Calculated properties

Sc4Te3Se (Cmmm)
functional: r2SCAN meta-GGA
shear modulus of elasticity: 33 GPa
Young's modulus: 86 GPa